{"compound": "zirconium mononitride", "space_group": "Fm-3m", "system": "fully relaxed (110)[001] shear deformation", "method": "r²SCAN", "minimum eigenvalue of the acoustic tensor at 24.5% shear strain [GPa]": 69.6}
{"compound": "amorphous In-Ga-Zn-O (In:Ga:Zn = 4:1:1)", "system": "O atom (bonded to 3 In; 3.38 Å from the defect) at interstitial H (charge -1; as H on metal; nearest metals In at 1.8 Å, In at 2.1 Å, Zn at 3.0 Å, In at 3.1 Å and In at 3.4 Å)", "method": "r²SCAN", "remark": "not checked against measurements; a learned potential made the glass; usually not the lowest form at this charge; without the cell's charged background, about 0.2 eV higher per unit of positive charge; with the core hole its sign may differ", "O 1s XPS binding energy shift (initial-state approximation) referenced to the mean of all O sites in the defect-free film [eV]": -0.26, "initial-state O 1s core-level shift (CLS) from the same atom's binding energy in the pristine structure [eV]": 0.09}
{"compound": "pentatitanium trisilicide", "space_group": "P63/mcm", "system": "Rh diffusion by exchange with a vacancy, Ti-site species + V_Ti pair, chemical-potential range cut off by elemental precipitation or spontaneous vacancies, stability against other compounds not imposed", "method": "optB86b-vdW on r2SCAN geometries", "remark": "the same calculation in r2SCAN missed its lab check; diffusion in real samples may be far faster", "Q with thermal equilibrium vacancies (Ti-rich limit) [eV]": 5.27, "Q with thermal equilibrium vacancies (Si-rich limit) [eV]": 4.03}
{"compound": "a-GaZnO (Ga:Zn = 1:1)", "system": "Ga atom (neighbours O at 1.87, 1.88 and 1.90 Å; H at 1.54 Å; nearest metal Zn at 3.08 Å; 1.54 Å from the defect) at an O vacancy holding two H (charge 0; as two H on metals; the missing O was bonded to 2 Ga and 1 Zn; nearest metals Ga at 1.8 Å, Ga at 2.1 Å, Zn at 2.1 Å, Ga at 3.5 Å and Zn at 3.7 Å)", "method": "HSE06 on r2SCAN geometries", "remark": "such values missed their lab check; a learned potential made the glass", "C_Q (e²qQ/h) of ⁷¹Ga [MHz]": 33.1, "electric-field-gradient (EFG) asymmetry η": 0.85}
{"compound": "hydroxylated wurtzite ZnO(0001), with 5.6 bridging OH per nm²", "system": "ordered monolayer of the silanetriol C10H7F17O3Si (O-H* + R-Si(OH)3 → O-Si(OH)2R* + H2O, R = 1H,1H,2H,2H-perfluorodecyl), packing density 2.22 molecules/nm², 2 per supercell", "method": "r2SCAN+rVV10 on rev-vdW-DF2 geometries", "remark": "not checked against measurements; the polar slab has an unscreened field; the silanes aren't cross-linked; protons moved, so the layer isn't quite the equation's product; includes a rearrangement of the surface", "average reaction energy per adsorbate (uncoated surface and gas as reference, negative = favourable) [eV]": -2.26}
{"compound": "gaseous CdCl", "system": "name: cadmium monochloride", "method": "binary-encounter-Bethe (BEB) theory on G0W0 levels//ωB97X-D3(BJ)", "remark": "not checked against measurements", "σ_ion (total, electron impact, 10 eV) [Å²]": 0.179, "σ_ion (total, electron impact, 12 eV) [Å²]": 0.763, "σ_ion (total, electron impact, 15 eV) [Å²]": 2.12, "σ_ion (total, electron impact, 20 eV) [Å²]": 3.90, "σ_ion (total, electron impact, 30 eV) [Å²]": 6.44, "σ_ion (total, electron impact, 50 eV) [Å²]": 8.30}
{"compound": "the aqueous reaction CH3C(O)OOH + Si(OH)(CH3)(OSiH3)2 → CH3COOH + Si(OH)(OCH3)(OSiH3)2", "system": "undissociated molecules at 1 mol/L in pure water, no explicit solvent", "method": "r2SCAN-D4/SMD//B3LYP-D4", "remark": "checked against only a few measurements", "ΔG_rxn at 25 °C [kJ/mol]": -312.6}
{"compound": "the reaction MoO2(acac)2* → MoO2(CH3C(O)CHC(CH2)O)(acac)* + H* on Mo(111)", "system": "acac: acetylacetonate", "method": "RPBE//rev-vdW-DF2", "forward activation barrier from the adsorbed reactant [eV]": 0.34, "apparent activation energy relative to the gas-phase reactant [eV]": -3.11}
{"compound": "Ga2O3 (amorphous)", "system": "O atom (bonded to 3 Ga at 1.85 to 1.90 Å), quenched sample no. 8, free of defects", "method": "r2SCAN with semicore states", "remark": "such values missed their lab check; a learned potential made the glass", "¹⁷O quadrupolar coupling constant C_Q [MHz]": 6.04}
{"compound": "β-Si3N4(0001) functionalized with NH2 at 6.0/nm² and NH at 6.0/nm²", "system": "band of the N-H stretch of weakly hydrogen-bonded NH bonded to two Si (one mode per cell) at the reacting site after the step N-H* + Hf(OMe)4 → N-Hf(OMe)3* + MeOH, lateral cell size 1.5 nm²", "method": "GGA-PBEsol", "remark": "the product may have lower forms", "d_avg of the bonds involved in the stretching mode [Å]": 1.028}
{"compound": "aqueous Si(OH)2F-OSiH3 + OH⁻ reaction (Si–O cleavage, SiO2 cluster model)", "system": "6 additional explicit water molecules, 1 M etchant, associative mechanism", "method": "ωB97M-V/SMD//B3LYP-D4", "remark": "this method missed its lab check; the change with temperature is unreliable", "Gibbs free energy barrier at 80 °C (largest rise from the reactants or any preceding minimum) [kJ/mol]": 60.7, "log10 k (Eyring, per bond, k in s⁻¹, 80 °C, 1 M etchant)": 3.9}
{"compound": "the third transition state in the aqueous cleavage of the In-O bond of In(OH)2(H2O)-OZn(OH)(H2O)2 (a cluster model of an oxide of In, Ga, Zn or Sn, such as IGZO or ITO) by HF2⁻", "system": "3 further explicit waters, etchant at 1 mol/L, a path on which the metal first binds the new group; at this point: 2 H transfers", "method": "B3LYP-D4/C-PCM", "magnitude of the imaginary frequency ν‡ [cm⁻¹]": 1160}
{"compound": "reaction Co(EtCp)2(g) + 14 NH3(g) → Co(s) + 14 HCN(g) + 23 H2(g)", "method": "RPBE//rev-vdW-DF2", "remark": "this method missed its lab check, putting depositions too far uphill", "reaction energy (electronic) [eV]": 28.25, "Gibbs reaction energy at 200 °C, all gases at 1 bar each [eV]": 8.88, "Gibbs reaction energy at 300 °C, all gases at 1 bar each [eV]": 5.95, "Gibbs reaction energy at 400 °C, all gases at 1 bar each [eV]": 2.97}
{"compound": "c-indium sesquioxide", "system": "Na atom occupying an In lattice site (NaIn), 6-fold O-coordinated In site, mean distance 2.18 Å, total magnetic moment 1 μB for q = -1 and 0 μB for q = -2", "method": "DD-r2SCAN", "remark": "one charge is never the lowest (negative U)", "charge-state transition level (2−/−) referenced to the VBM [eV]": 1.71, "charge-state transition level (2−/−) under the CBM [eV]": 1.81}
{"compound": "•Ge≡Si3 dangling-bond center close to the SiO2/relaxed Si0.75Ge0.25(001) interface", "system": "0.5 Å into the Si0.75Ge0.25 from interface 2, total charge 0, reaction: Ge• + NH3 → Ge-NH2 + H", "method": "HSE", "remark": "one path at one site in one model; the bonds that change differ from those named; the released atom ends up bonded, not free; an end point may not be fully relaxed; the products have a lower arrangement; not checked against measurements", "ETS − EFS [eV]": 0.40}
{"compound": "a shorted capacitor of polar (Pca21) Hf0.5Zr0.5O2 (001) between O-ended IrO2(100) electrodes", "system": "8 cation planes thick, ordered alloy, rutile IrO2 strained to fit the film, abrupt single-domain model, polarization counted from cubic fluorite, with 1/2 O added for each outermost cation at its top interface, polarized toward the top interface, at the interface that the polarization points toward", "method": "r2SCAN+rVV10", "remark": "not checked against measurements; an electrode reconstructed; the film reconstructed here", "area-normalised count of contacts from film oxygen to electrode iridium [per nm²]": 8.8, "min. contact length (film O to electrode Ir) [Å]": 1.85, "⟨d⟩ of O(film)–Ir(electrode) contacts [Å]": 1.99, "area-normalised count of contacts from film hafnium to electrode oxygen [per nm²]": 5.0, "min. contact length (film Hf to electrode O) [Å]": 2.11, "⟨d⟩ of Hf(film)–O(electrode) contacts [Å]": 2.28}
{"compound": "the gas-phase oxidative addition PtCl2(CO)2 + HI → PtHCl2I(CO)2", "method": "CCSD(T)//ωB97X-D3(BJ)", "remark": "the same calculation in ωB97M-V missed its lab check on transition metals' reaction enthalpies", "enthalpy change from reactants to products at 298 K [kJ/mol]": 52.7}
{"compound": "reactant complex (RC) for InCl3 + CH3C(O)OH → In(CH3C(O)O)Cl2 + HCl (protolysis, gas phase)", "system": "multiplicity: singlet", "method": "PBE0-D3(BJ)//ωB97X-D3(BJ)", "remark": "not checked against measurements", "relative enthalpy at 298 K (vs. separated reactants) [kJ/mol]": -107.1}
{"compound": "clean Ta(110)", "system": "O atom (bonded to H and C, and to 2 Ta of the surface) of intact adsorbed HCOOH, θ = 0.81 nm⁻²", "method": "r2SCAN ΔSCF on r2SCAN+rVV10 geometries", "O 1s binding energy (referenced to the Fermi level, calibrated to one measured line) [eV]": 534.23}
{"compound": "amorphous In-Ga-Zn-O (In:Ga:Zn = 3:2:1)", "system": "O atom (bonded to 2 In, 1 Ga and 1 Zn; to 2 In and 1 Ga without the defect; 3.28 Å from the defect) at an O vacancy (charge 0; the missing O was bonded to 2 In, 1 Ga and 1 Zn; nearest metals Zn at 1.5 Å, Ga at 1.7 Å, In at 2.2 Å, In at 2.7 Å and In at 3.2 Å)", "method": "r²SCAN", "remark": "not checked against measurements; a learned potential made the glass; with the core hole its sign may differ", "O 1s XPS binding energy shift (initial-state approximation) referenced to the mean of all O sites in the defect-free film [eV]": 0.43, "initial-state O 1s core-level shift (CLS) from the same atom's binding energy in the pristine structure [eV]": 0.07}
{"compound": "HfO2 (polar orthorhombic, No. 29) doped with Mg and Nb on 6.25% and 12.5% of the cation sites respectively", "system": "stress-free, one Hf26Nb4Mg2O64 SQS, homogeneous ferroelectric reversal, oxygen shifting across the cation planes via the Pbcm phase", "method": "r2SCAN+rVV10", "mean anion–cation relative displacement [Å]": 0.702, "effective charge per anion over the polarization reversal path [e]": -2.02}
{"compound": "amorphous In-Ga-Zn oxide (In:Ga:Zn = 3:1:1)", "system": "O atom (bonded to 3 In; 2.65 Å from the defect) at an O vacancy with one H 2.7 Å away (charge -1; as H on metal; the missing O was bonded to 4 In; the metals nearest to the vacant site are In at 1.9 Å, In at 2.3 Å, In at 2.6 Å, In at 2.7 Å and In at 2.8 Å)", "method": "r²SCAN", "remark": "not checked against measurements; a learned potential made the glass; it may ionize in a larger cell; metals trap two of the electrons, and in HSE06 such forms are almost never as stable as charge +1; without the cell's charged background, about 0.2 eV higher per unit of positive charge; with the core hole its sign may differ", "O 1s XPS binding energy shift (initial-state approximation) referenced to the mean of all O sites in the defect-free film [eV]": -0.47, "initial-state O 1s core-level shift (CLS) from the same atom's binding energy in the pristine structure [eV]": -0.28}
{"compound": "fluorinated rutile GeO2(110) slab (initially 5.6 terminal F nm⁻² and 5.6 μ-F nm⁻²) with 3.7 O nm⁻² exchanged for 2 F each", "system": "lateral cell area of 1.07 nm²", "method": "r2SCAN+rVV10", "remark": "a rebuilt layer, which a real surface needn't reach; sensitive to the slab's thickness", "mean length of the intact back bonds to F before the modification (lifted surface Ge bonded to 1 F of the added atoms) [Å]": 1.916, "mean length of the intact back bonds to F after the modification (lifted surface Ge bonded to 1 F of the added atoms) [Å]": 1.697}
{"compound": "monoclinic hafnium dioxide", "system": "Mg atom occupying a Hf lattice site (MgHf), q = +1, 1 unpaired spin", "method": "GGA-PBEsol", "remark": "rough, as a distortion around the defect is nearly unstable", "on-site force constant of Mg along the softest direction [eV/Å²]": 7.4, "on-site force constant of Mg along the intermediate principal axis [eV/Å²]": 10.4, "on-site force constant of Mg along the stiffest direction [eV/Å²]": 14.1}
{"compound": "O substituting for N at the Σ5 (310)[001] symmetric tilt grain boundary in rock-salt TiN", "system": "one solute atom per 0.57 nm²", "method": "GGA-PBEsol", "remark": "not checked against measurements", "energy of the solute at its most stable segregation site minus that on a substitutional site in bulk TiN [eV]": -0.64}
{"compound": "CuAu-type As2GaIn", "system": "Te atom occupying an As lattice site (TeAs), In and Ga in alternate (001) planes (the real alloy is mostly random), charge +1, atom: In with 3 As at 2.60 to 2.61 Å and 1 Te at 2.85 Å, 2.9 Å from the defect", "method": "HSE06 ΔSCF on r2SCAN geometries", "remark": "such values missed their lab check, which had only other elements; one k-point can split like atoms by about 0.3 eV", "In 3d BE shift vs. pristine crystal [eV]": 0.44}
{"compound": "clean Al(111)", "system": "ordered monolayer of the carboxylic acid C12H22O2 (R-COOH → RCOO* + ½ H2, R = undec-10-enyl), packing density 3.63 molecules/nm², 1 per supercell", "method": "r2SCAN+rVV10 on rev-vdW-DF2 geometries", "remark": "not checked against measurements; a thicker slab binds a little more weakly", "average reaction energy per adsorbate (uncoated surface and gas as reference, negative = favourable) [eV]": -2.59}
{"compound": "ZrO2 (polar orthorhombic, No. 29) doped with Mg and Nb on 6.25% and 12.5% of the cation sites respectively", "system": "zero external stress, one Zr26Nb4Mg2O64 SQS supercell, one domain, index 1 for the long axis and 3 for the polar axis, pointing along P relative to fluorite", "method": "r2SCAN+rVV10", "remark": "not checked against measurements", "piezoelectric stress coefficient e33 [C/m²]": -1.78, "piezoelectric stress coefficient e31 [C/m²]": -2.40, "piezoelectric stress coefficient e32 [C/m²]": -2.14, "piezoelectric stress coefficient e15 [C/m²]": -0.31, "piezoelectric stress coefficient e24 [C/m²]": 0.79}
{"compound": "(100)-oriented Si0.5Ge0.5 with a 2×1 surface whose dimer atoms each carry one H", "system": "etch step (*Ge)(*Si)Ge(OH)2 + H2O(g) + H2O(g) → (*Ge)Ge(OH)3 + *SiH + H2O(g) (H2O breaking the Ge-Si back bond, with a second H2O as the proton's relay; once the site has reacted with 1 H2O), at the Ge initially bonded to O at 1.79 and 1.80 Å, Si at 2.40 Å and Ge at 2.44 Å, breaking its 2.40 Å bond, 1.22 nm² cell", "method": "HSE06-D3(BJ)//r2SCAN+rVV10 with a ωB97M-V cluster correction", "remark": "r2SCAN+rVV10 missed its lab check on barriers; a lower path may exist; one random arrangement of the alloy", "activation energy Ea with respect to the adsorbed reactant state [eV]": 2.44, "relative TS energy (separated reactants = 0) [eV]": 1.50, "transition-state energy relative to the adsorbed products [eV]": 1.75}
{"compound": "HfO2 (polar orthorhombic, No. 29) doped with Al and Ta on 6.25% and 6.25% of the cation sites respectively", "system": "epitaxially strained to the (001) plane of the polar phase at +2% biaxial strain, in its own lowest-energy orientation, single Hf28Al2Ta2O64 SQS", "method": "DFT-LDA", "remark": "not checked against measurements", "ΔE relative to the m-phase film [meV per formula unit]": 67.9}
{"compound": "rhombohedral lanthanum aluminum oxide", "space_group": "R-3c", "system": "complex formed by a Hf atom occupying an Al lattice site and a vacant La site (HfAl–VLa), most stable configuration of each charge state", "method": "HSEsol", "remark": "rough, as the host's stress is far from linear; the supercell may bias an open shell's anisotropy; not checked against measurements", "lowest of the three principal elastic dipole components, charge -1, Fermi level pinned to the VBM (positive = lattice dilation) [eV]": 6.8, "middle principal elastic dipole moment at charge -1, Fermi level at VBM (sign convention: positive expands the crystal) [eV]": 24.0, "most positive principal value of the elastic dipole tensor for charge state -1, Fermi level pinned at the VBM (positive for an expansive defect) [eV]": 25.3}
{"compound": "HZO", "space_group": "Pc", "system": "complex formed by a C atom occupying an O lattice site and a H interstitial (C_O–H_i), 1Hf+2Zr-coordinated O site (mean 2.11 Å), net spin polarization 0 μB in the +3 charge state and 1 μB in the +2 charge state, +2 state taken in its metastable configuration", "method": "HSE06 + one-dimensional multiphonon theory", "remark": "it has rearranged away from the named sites; one charge is never the lowest (negative U); the carrier changes its orbital on the way; from an extrapolated curve; near or past the s-wave limit, so it only shows fast capture; such values missed their lab check badly, and real capture can be far faster", "σn (direct multiphonon, 300 K, q = +3) [cm²]": 9.2e-13, "σn (direct multiphonon, 150 K, q = +3) [cm²]": 1.9e-12, "σn (direct multiphonon, 450 K, q = +3) [cm²]": 5.7e-13, "direct multiphonon electron capture coefficient at 300 K for the defect in charge state +3 [cm³/s]": 8e-06, "Ea of the electron capture cross section around 300 K, defect initially in charge state +3 [eV]": -0.03}